arsenic selenide (C2/m, monoclinic), tungsten on the arsenic site (W<sub>As</sub>), 4i Wyckoff site, 6 Se neighbours, mean distance 2.68 Å / DD-RSH-CAM / nearest-neighbour distance d<sub>NN</sub> of W (neighbour: Se), charge +3: 2.33 angstrom / W displacement from the ideal lattice site, charge state +3: 0.02 angstrom / nearest-neighbour distance d<sub>NN</sub> of W (neighbour: Se), charge +1: 2.53 angstrom / W displacement from the ideal lattice site, charge state +1: 0.15 angstrom / nearest-neighbour distance d<sub>NN</sub> of W (neighbour: As), charge -1: 2.60 angstrom / W displacement from the ideal lattice site, charge state -1: 0.56 angstrom
γ-indium monoselenide, interstitial tungsten atom (W<sub>i</sub>) / DD-RSH-CAM / nearest-neighbour distance d<sub>NN</sub> of W (neighbour: Se), charge +3: 2.67 angstrom / nearest-neighbour distance d<sub>NN</sub> of W (neighbour: Se), charge +2: 2.65 angstrom / nearest-neighbour distance d<sub>NN</sub> of W (neighbour: Se), charge 0: 2.57 angstrom / nearest-neighbour distance d<sub>NN</sub> of W (neighbour: In), charge -1: 2.74 angstrom